S at the coincidence interface of Ir(111) with bcc Ta(110), one solute atom per 0.77 nm², matched at 6:5 surface cells, rotated by 19.5°, Ta strained by 0.8% and -1.3% by RPBE (remark: not checked against measurements; an idealized interface, with no sites tried inside the Ta) => segregation energy at the most stable site, relative to a substitutional site in bulk Ir (negative = favorable segregation) -1.38 eV
Cl at the fcc Ir Σ5 (210)[001] symmetric tilt GB, one solute atom per 0.83 nm² by GGA-PBEsol (remark: the same calculation in r2SCAN missed its lab check) => segregation energy at the most stable site, relative to a substitutional site in bulk Ir (negative = favorable segregation) -1.78 eV
Th at the Ir/TaN coincidence phase boundary, (111) plane of Ir against the N-terminated (0001) plane of WC-type TaN, substituting on the most open Ir site, one solute atom per 1.02 nm², matched at 16:13 surface cells, rotated by 13.9°, TaN strained by 2.7% and 2.7% by r2SCAN meta-GGA (remark: not checked against measurements; an idealized interface, with no sites tried inside the TaN) => segregation energy relative to a substitutional site in bulk Ir (negative = favorable segregation) -4.62 eV
interfacial Ti in the Ir(111)/SiO2(0001) coincidence interface (crystalline SiO2, α-quartz structure, O-terminated), substituting for Ir 0.7 Å from the interface plane, one solute atom per 0.83 nm², matched at 13:4 surface cells, rotated by 13.9°, SiO2 strained by -0.4% and -0.4% by r2SCAN meta-GGA (remark: not checked against measurements; an idealized interface, with no sites tried inside the SiO2; the partner has distorted) => segregation energy relative to a substitutional site in bulk Ir (negative = favorable segregation) -2.07 eV
S-decorated coherent Ir(111)/Ru(0001) interface, one solute atom per 0.77 nm², matched at 1:1 surface cells, rotated by 0°, Ru strained by 0.5% and 0.5% by GGA-PBEsol (remark: not checked against measurements; an idealized interface, with no sites tried inside the Ru) => segregation energy at the most stable site, relative to a substitutional site in bulk Ir (negative = favorable segregation) -0.25 eV
Ni at the coincidence interface of Ir(111) with Ti-terminated TiN(111), substituting on the most open Ir site, one solute atom per 1.02 nm², matched at 16:13 surface cells, rotated by 13.9°, TiN strained by 0.8% and 0.8% by r2SCAN meta-GGA (remark: not checked against measurements; an idealized interface, with no sites tried inside the TiN) => segregation energy relative to a substitutional site in bulk Ir (negative = favorable segregation) 0.11 eV
Co at the coincidence interface of Ir(111) with cubic (3C) SiC(111) terminated by Si, substituting on the most open Ir site, one solute atom per 0.77 nm², matched at 4:3 surface cells, rotated by 30°, SiC strained by 1.9% and 1.9% by r2SCAN meta-GGA (remark: not checked against measurements; an idealized interface, with no sites tried inside the SiC) => segregation energy relative to a substitutional site in bulk Ir (negative = favorable segregation) -0.24 eV
Th at the Ir(111)/N-terminated wurtzite AlN(000-1) coincidence interface, substituting on the most compressed Ir site, one solute atom per 0.77 nm², matched at 4:3 surface cells, rotated by 30°, AlN strained by 1% and 1% by r2SCAN meta-GGA (remark: not checked against measurements; an idealized interface, with no sites tried inside the AlN) => segregation energy relative to a substitutional site in bulk Ir (negative = favorable segregation) -0.04 eV
P at the coincidence interface of Ir(111) with β-Si3N4(0001), one solute atom per 1.60 nm², matched at 25:3 surface cells, rotated by 30°, Si3N4 strained by 3.2% and 3.2% by RPBE (remark: not checked against measurements; an idealized interface, with no sites tried inside the Si3N4) => segregation energy at the most stable site, relative to a substitutional site in bulk Ir (negative = favorable segregation) -1.98 eV